Within PBEsol, Sc replacing Mo at a ⟨100⟩ dislocation of edge character in molybdenum (space group Im-3m) (Burgers vector ⟨100⟩, line along ⟨011⟩, glide plane (011), one defect per 8.9 Å of line) is found to have a distance from Sc to its nearest atom (in the bulk) of 2.76 Å and a Löwdin charge of Sc (in the bulk) of 0.14 e.
Within HSE06, a scandium-for-magnesium substitution (Sc_Mg) in normal spinel magnesium aluminium oxide (remark: this method missed its lab check on levels) is found to have a zero phonon line (hole capture at charge 0) of 6.81 eV, a relaxation energy (hole capture at charge 0) of 1.26 eV, a mean phonon energy (hole capture at charge 0) of 89 meV, a lower bound on the Huang Rhys factor (hole capture at charge 0) of 14.1, a classical barrier to nonradiative capture (hole capture at charge 0) of 6.14 eV and an emission peak if radiative (hole capture at charge 0) of 5.56 eV.
Within r²SCAN+rVV10, the reaction Ge-Se + H2 → Ge-H + H-Se of one molecule with one Ge-Se bond in amorphous GeSe2 (at one 2.53 Å bond picked for a low transition state, with the attacked Ge bonded to 3 Se, and the leaving Se to 2 Ge at an angle of 89° to the bond, at the transition state) (remark: a learned potential made the glass) is found to have a Bader charge of the attacked Ge of 0.75 e, a Bader charge of the leaving Se of -0.55 e, a Bader charge of the molecule's attacking H of -0.16 e and a Bader charge of the transferred H of 0.11 e.
Within vdW-DF2, the MoO2Cl2 adsorption complex on clean Cu(110) (coverage 0.93 per nm², intact) (remark: the same calculation in r2SCAN+rVV10 missed its lab check; partly dissociated, with a bond stretched by over 18%; at best metastable, as a reacted form is lower in r2SCAN+rVV10) is found to have an adsorption energy (negative if bound) of -1.05 eV.
Within r2SCAN, Mo diffusion along the coincidence interface between Rh (111) and the Al-terminated (0001) face of α-Al2O3 (matched at 3:1 surface cells, rotated by 30°, Al2O3 strained by -2.2% and -2.2%) (remark: this method missed its lab check; an idealized interface; the cell's two interfaces act on each other across the thin layer) is found to have an activation energy including any defect formation (along [-101]) of 2.69 eV, an activation energy including any defect formation (along [1-21]) of 2.69 eV, an activation energy in the easiest direction minus the bulk's of -1.25 eV and an activation energy in the easiest direction minus the bulk's, plus the segregation energy of -1.53 eV.
Within r²SCAN-D4//ωB97X-D3(BJ), the gas-phase protolysis NiCl2 + (CH3)2NNH2 → Ni(CH3N(CH3)NH)Cl + HCl (remark: the same calculation in ωB97M-V missed its lab check on transition metals' reaction enthalpies; a ground state's spin is unsure) is found to have a reaction enthalpy at 298 K of 28.1 kJ/mol.
Within HSE06, the cross-layer Te_SV_S complex in suspended monolayer 2H-WS2 is found to have a most stable charge with Fermi level in mid gap of 0.00 e, a highest stable charge of 0.00 e and a lowest stable charge of -1 e.
Within harmonic transition-state theory on r²SCAN+rVV10//rev-vdW-DF2, the reaction SiH3N(CH3)2* → N(CH3)2* + SiH3* on Ni-terminated δ-Ni2Si(100) (axes b < a < c) precovered with 13.4 Si per nm² (1.05 nm² cell) (remark: the same calculation in rev-vdW-DF2 missed its lab check on clean surfaces' barriers; the surface itself rearranges; may be too fast, as any rise to the separated fragments isn't counted) is found to have a log10 of the forward rate constant in s⁻¹ (200 °C) of 7.4, a log10 of the forward rate constant in s⁻¹ (300 °C) of 8.3, a log10 of the forward rate constant in s⁻¹ (400 °C) of 8.9 and a log10 of the reaction probability per collision from the gas (300 °C) of -0.1.
Within TASK on r²SCAN geometries, GaAlAs2 (P-4m2) with a substitutional C concentration of 6.8×10²⁰/cm³ (3.12% of As lattice sites) (ordered alloy, periodic array of neutral dopants, at the undoped r2SCAN lattice, no spin-orbit coupling) (remark: the same calculation in HSE06 missed its lab check) is found to have a theoretical change in the band gap (undoped host with as many holes in jellium) of 0.015 eV, an optical effective mass (undoped host with as many holes in jellium) of 0.481 m_e and a unscreened plasma energy (undoped host with as many holes in jellium) of 1.40 eV.
a perovskite CaTiO3/CaHfO3 (111) superlattice (2 and 2 cation planes in turn, stress-free, space group Pc) was studied in r²SCAN+rVV10 (remark: not checked against measurements), where its share of O in the valence band edge equals 0.93, its share of Ti in the conduction band edge equals 0.84, its share of Hf in the conduction band edge equals 0.07 and its share of O in the conduction band edge equals 0.07.
Bi_Ta in a-Ta4N5 (mean over sites) was studied in r2SCAN (remark: not checked against measurements; a learned potential made the glass), where its substitution energy (against bulk Bi and bulk Ta) equals 4.36 eV.
Within HSE06 ΔSCF on r²SCAN geometries, the silicon-beryllium pair (Si_Ga–Be_Ga) in gallium monoarsenide (charge 0, atom: As with 1 Be at 2.34 Å, 1 Si at 2.39 Å and 2 Ga at 2.48 Å, 2.3 Å from the defect) (remark: such values missed their lab check; one k-point can split like atoms by about 0.3 eV) is found to have a core-level As 3d binding-energy shift (relative to the perfect crystal) of 0.17 eV.
A Zn atom (bonded to 4 O at 1.91 to 2.12 Å) (the higher in coupling of 2 such) in amorphous gallium zinc oxide with an atomic Ga:Zn ratio of 1:2 (defect-free, quenched sample 7) was studied in HSE06 on r²SCAN geometries (remark: such values missed their lab check; a learned potential made the glass), where its quadrupole coupling C_Q of ⁶⁷Zn equals 26.1 MHz.
N-doped amorphous In-Ga-O (one N_O, In:Ga = 1:5) (mean over sites, Fermi level at the conduction band minimum, against ½N2 and ½O2) was studied in DD-PBE0 (remark: a learned potential made the glass; not checked against measurements, and a related check on crystals missed; a single hole may be bound too weakly), where its formation energy (charge 0) equals 4.58 eV.
An O atom (bonded to 2 Ga and 1 Zn; 2.71 Å from the defect) at interstitial H (charge -1; as H on metal; nearest metals Ga at 1.5 Å, Ga at 2.6 Å, Ga at 2.8 Å, Ga at 3.1 Å and Zn at 3.1 Å) in amorphous Ga-Zn oxide (Ga:Zn = 2:1) was studied in HSE06 on r²SCAN geometries (remark: such values missed their lab check; a learned potential made the glass; usually not the lowest form at this charge; includes a lasting rearrangement of the glass), where its quadrupole coupling C_Q of ¹⁷O equals 6.21 MHz.
Within rev-vdW-DF2//r²SCAN+rVV10, the etch step *PtF5 + *F → PtF6(g) (the Pt is an adatom, and takes F from the terrace) on Pt(111) with a terrace F coverage of 3.7 nm⁻² (1.07 nm² cell) (remark: not checked against measurements; its electronic state is in doubt; the open-shell product is less sure) is found to have a reaction energy (to the separated products) of 2.70 eV and a desorption energy of the gaseous product (from its lowest adsorbed form found) of 2.67 eV.
the reaction [Pt(C2H8N2)(H2O)2]²⁺ + C2H8N2 ⇌ [Pt(C2H8N2)2]²⁺ + 2 H2O in aqueous solution (ligand, in any protonation state: ethylenediamine) was studied in PBE0-D3(BJ)/SMD//B3LYP-D4 with 12 explicit outer waters (remark: the same calculation in ωB97M-V/SMD missed its lab check; the method's mean absolute error on like measurements is 3.3 log units; a structure keeps a stray imaginary mode), where its log10 of the binding constant at 25 °C equals 24.0.
anatase TiO2 with 1 B for Ti and 1 F for O in 16 formula units (lowest arrangement found, stress-free, space group P1) was studied in r²SCAN+rVV10 (remark: not checked against measurements), where its share of O in the valence band edge equals 0.96 and its share of Ti in the conduction band edge equals 0.97.
an added Nb atom in a-Ir45Ta55 (relaxed from the largest voids, mean over sites) was studied in RPBE on r²SCAN geometries (remark: the same calculation in r2SCAN missed its lab check; a learned potential made the glass; single hops understate the barrier to diffusion), where its barrier of the easiest single hop equals 1.82 eV.
a freestanding (101)-oriented tetragonal HfO2 (P42/nmc) thin film with a thickness of 8 cation layers (indexed on a 3.6 × 3.6 × 5.2 Å cell, with 4 H2O taken up on each face per 45 Å² cell) was studied in LDA on r²SCAN+rVV10 geometries (remark: the same calculation in r2SCAN+rVV10 missed its lab check; it may have no barrier to the lower form; only metastable), where its surface energy (mean of both faces, relative to the crystal and free H2O at 0 K) equals -0.67 J/m² and its energy change from the bare film (per H2O taken up, negative if favorable) equals -1.491 eV.
the second intermediate in the aqueous cleavage of the Si-O bond of SiF3-OZr(OH)3 (a cluster model of a silicate of Zr) by OH⁻ (3 further explicit waters, etchant at 1 mol/L, associative path; at this point: adduct) was studied in ωB97M-V/SMD//B3LYP-D4, where its Si-O Wiberg bond order (bond to the leaving group) equals 0.65, its intrinsic atomic orbital charge on the central Si equals 2.00 e and its intrinsic atomic orbital charge on the leaving O equals -0.87 e.
Within HSE06, the nitrogen-nitrogen pair (N_i–N_i) in 4H-carborundum (in its lowest form at each charge) (remark: not checked against measurements) is found to have a lowest principal value of the elastic dipole (positive if it expands the crystal) (charge 0) of 9.7 eV, a middle principal value of the elastic dipole (positive if it expands the crystal) (charge 0) of 17.8 eV and a highest principal value of the elastic dipole (positive if it expands the crystal) (charge 0) of 52.1 eV.
An N atom (bonded to H, N and C; donating an H bond to O) of intact adsorbed benzotriazole on clean anatase-TiO2(101) slab (coverage 0.86 per nm²) was studied in HSE06 ΔSCF on r²SCAN+rVV10 geometries (remark: its lab check passed, but had no case like this), where its core-level N 1s binding energy (from the vacuum level of the adsorbate-free surface, calibrated to one measured line) equals 406.36 eV.
An O atom (bonded to 1 In and 3 Zn; to 4 Zn without the defect; 2.52 Å from the defect) at interstitial H (charge -1; as H on metal; nearest metals Zn at 1.7 Å, Zn at 1.7 Å, Zn at 1.9 Å, Zn at 3.1 Å and Zn at 3.2 Å) in amorphous indium zinc oxide with an atomic In:Zn ratio of 1:5 was studied in HSE06 on r²SCAN geometries (remark: such values missed their lab check; a learned potential made the glass; usually not the lowest form at this charge; the sign means little, as η is near 1), where its quadrupole coupling C_Q of ¹⁷O equals -3.61 MHz.
V_O + H near the interface of amorphous Al2O3 on beta-Ga2O3(-201) (3.1 Å into the amorphous Al2O3 from interface 1) was studied in HSE06 (remark: one site in one model; a lower structure may be missing; the passivant doesn't stay bonded at the defect; includes a wider rearrangement of the stack; its depth differs with its charge; not checked against measurements), where its binding energy (positive if bound) relative to a free H atom (Fermi level at the VBM of β-Ga2O3) equals 5.34 eV and its binding energy (positive if bound) relative to a free H atom (Fermi level at mid-gap of β-Ga2O3) equals 3.25 eV.
Within r2SCAN, Se-doped 4H-SiC (P6₃mc, 1.3×10²¹ cm⁻³, 2.78% of Si sites substituted) (periodic array of neutral dopants, site beside 4 C (quasi-cubic), at the undoped r2SCAN lattice, site symmetry 3m, no spin-orbit coupling) (remark: not checked against measurements; another form is close in energy, and other methods may prefer it) is found to have a theoretical mean energy of the impurity band in the gap (above the valence band edge) of 1.95 eV, a theoretical bottom of the impurity band in the gap (above the valence band edge) of 1.47 eV, a theoretical top of the impurity band in the gap (above the valence band edge) of 2.36 eV, a filling of the impurity band in the gap of 100 %, a share on Se of the impurity band in the gap of 21 % and a share on Se's neighbors of the impurity band in the gap of 45 %.
the gas-phase silylation TaH3Cp2 + SiH4 → TaH3(SiH3)Cp + CpH was studied in ωB97X-D3(BJ), where its reaction entropy at 298 K and 1 bar equals 62.2 J/(mol K) and its zero-point contribution to the reaction enthalpy equals -4.6 kJ/mol.
The band of the bend of SiH bonded to three Si (2 modes per cell) at the reacting site before the step Si-H* + B2H6 → Si-B2H5* + H2 on Si(100)-(2×1) with the dangling bond of each dimer atom saturated by H (1.2 nm² cell) was studied in r²SCAN+rVV10 (remark: not checked against measurements), where its infrared intensity (per cell, field normal to the surface) equals 0.2 km/mol.
SrHfO3 (perovskite, 8 f.u. cell, 1 In in place of Hf, 1 F in place of O) (lowest arrangement found, stress-free, space group P1) was studied in PBEsol (remark: not checked against measurements), where its lowest zone-center optical phonon (40-atom cell, no LO-TO splitting) equals 69 cm-1 and its highest zone-center optical phonon (40-atom cell, no LO-TO splitting) equals 800 cm-1.
diffusion of the pair of substitutional S and a vacancy on Si sites along the coincidence interface of tetragonal MoSi2(110) with Ru(0001) (matched at 7:19 surface cells, rotated by 4.2°, Ru strained by 1.6% and 1.3%) was studied in RPBE (remark: the same calculation in r2SCAN missed its lab check; an idealized interface), where its migration barrier (along [-111]) equals 2.18 eV, its migration barrier (in the plane, perpendicular to [-111]) equals 2.18 eV, its migration barrier in the easiest direction minus the bulk's equals 1.14 eV and its migration barrier in the easiest direction minus the bulk's, plus the segregation energy equals 0.18 eV.
Within optB88-vdW//rev-vdW-DF2, AlH(CH3)2* on Al/Sc-terminated Al3Sc(111) precovered with 5.2 I*/nm² (1.16 nm² cell) (remark: the same calculation in rev-vdW-DF2 missed its lab check on clean surfaces; an adsorbed state may be short-lived) is found to have an adsorption energy (negative if bound) of -1.24 eV.
An O atom (bonded to 2 Si at 1.61 to 1.64 Å with an angle of 158°; 2.2 Å from the defect's centre; at the Si0.75Ge0.25/SiO2 interface at the channel's lower face) at a Si dangling bond (backed by two Ge and one O) with added S (charge -1; 0.9 Å into the amorphous SiO2 from the Si0.75Ge0.25/SiO2 interface at the channel's lower face) in a stack of HfO2/SiO2 on Si0.75Ge0.25(001) strained to Si was studied in r²SCAN ΔSCF on HSE06 geometries (remark: atoms' shifts narrowly missed their lab check; one small model of the interface; the alloy is an ordered stand-in), where its core-level O 1s binding-energy shift (relative to the mean line inside the amorphous SiO2 on the channel's upper face without the defect) equals -1.73 eV.